Compound	Symmetry	System	Theory	Remark	Result	measured
trigonal In4GaAs3N8	P3m1	-	PET-OMAD-S (machine-learned potential)	-	elastic tensor component C44 30.56 GPa; polycrystalline Poisson's ratio ν (Hill average) 0.403; polycrystalline longitudinal sound velocity 5.040 km s⁻¹; isotropic aggregate VS 2.028 km s⁻¹; ΘD (elastic) 280.7 K	-
tetragonal BaTiSb2	I4/mmm	-	SevenNet-l3i5 (machine-learned potential)	-	elastic tensor component C44 16.87 GPa; polycrystalline Poisson's ratio ν (Hill average) 0.320; polycrystalline longitudinal sound velocity 3.289 km s⁻¹; isotropic aggregate VS 1.693 km s⁻¹; ΘD (elastic) 179.1 K	-
trigonal Al2NAs	P3m1	-	PET-OMAD-S (machine-learned potential)	-	elastic tensor component C44 33.92 GPa; polycrystalline Poisson's ratio ν (Hill average) 0.357; Vickers hardness HV from an empirical formula 4.726 GPa; polycrystalline longitudinal sound velocity 6.149 km s⁻¹; isotropic aggregate VS 2.901 km s⁻¹; ΘD (elastic) 386.1 K	-
trigonal TaSiC2	P3m1	-	PET-MAD-S 1.6 (machine-learned potential)	-	elastic tensor component C44 86.13 GPa; polycrystalline Poisson's ratio ν (Hill average) 0.272; polycrystalline longitudinal sound velocity 6.731 km s⁻¹; isotropic aggregate VS 3.765 km s⁻¹; ΘD (elastic) 541.4 K	-
tetragonal Ba2SrPBi	P4/mmm	-	LDA	-	elastic tensor component C44 9.36 GPa; polycrystalline Poisson's ratio ν (Hill average) 0.290; polycrystalline longitudinal sound velocity 3.365 km s⁻¹; isotropic aggregate VS 1.829 km s⁻¹; ΘD (elastic) 183.7 K	-
Al4As3P	P3m1	-	SevenNet-l3i5+D3(BJ) (machine-learned potential)	-	elastic tensor component C44 26.15 GPa; polycrystalline Poisson's ratio ν (Hill average) 0.322; Vickers hardness HV from an empirical formula 4.844 GPa; polycrystalline longitudinal sound velocity 5.967 km s⁻¹; isotropic aggregate VS 3.060 km s⁻¹; ΘD (elastic) 364.0 K	-
Pb	Fm-3m	-	PBE	-	elastic tensor component C44 16.26 GPa	C44 14.9 GPa (single crystal)
trigonal ordered Sn0.25Si0.75	P3m1	at the lattice parameters of GeSi3	PET-OMat-S (machine-learned potential)	-	elastic tensor component C44 25.58 GPa	-
trigonal ordered In0.5Ga0.5Se0.75Te0.25	P3m1	-	PET-MAD-S 1.6+D3(BJ) (machine-learned potential)	-	elastic tensor component C44 9.14 GPa; polycrystalline Poisson's ratio ν (Hill average) 0.262	-
tetragonal AgMo3	P4/mmm	-	PET-MAD-S 1.6 (machine-learned potential)	doubtful: it relaxed to a cell whose proportions differ from the given one's by over 8%	elastic tensor component C44 81.49 GPa; polycrystalline Poisson's ratio ν (Hill average) 0.345; polycrystalline longitudinal sound velocity 4.700 km s⁻¹; isotropic aggregate VS 2.284 km s⁻¹; ΘD (elastic) 302.0 K	-
tetragonal Ca4BiAs	I4mm	-	PBE+D3	-	elastic tensor component C44 24.61 GPa; polycrystalline Poisson's ratio ν (Hill average) 0.190; polycrystalline longitudinal sound velocity 4.194 km s⁻¹; isotropic aggregate VS 2.596 km s⁻¹; ΘD (elastic) 274.2 K	-
1T-HfSe2	P-3m1	-	LDA	-	elastic tensor component C44 15.85 GPa; polycrystalline Poisson's ratio ν (Hill average) 0.209	-